First-principles data

Hf in the Mo Σ17 (530)[001] symmetric tilt GB (bcc), one solute atom per 0.87 nm² / r²SCAN (remark: not checked against measurements) / surface segregation energy from a substitutional site in bulk Mo, solute at its most stable site on either fracture surface (negative if bound): -0.81 eV